Simulation summary

* Zn8Ge8Sb15As (space group C2): HSE06 mean atomic volume 28.2 A^3/atom
* Li10Zn4O9 (space group P42/nmc): PBE0 mean atomic volume 9.4 A^3/atom
* Cs3Eu4AgMo8O32 (space group C2): r²SCAN mean atomic volume 16.5 A^3/atom
* Pt3Tb4Zn (space group Pmm2): r²SCAN mean atomic volume 22.4 A^3/atom
* Cu2In2STe3 (space group C2): r²SCAN mean atomic volume 27.8 A^3/atom
* BiOSe2Y (space group P4/nmm): r2SCAN+D4 mean atomic volume 23.4 A^3/atom
* C3Cr2Ta2 (space group C2/m): PBEsol mean atomic volume 10.7 A^3/atom
* C3MoTi2 (space group Pnma): r²SCAN mean atomic volume 10.2 A^3/atom